Within r2SCAN, the (10-1) surface of YP5 in P21/m (ending in P over YP2) is found to have an outer atoms move out from slab middle (P) of 0.23 Å.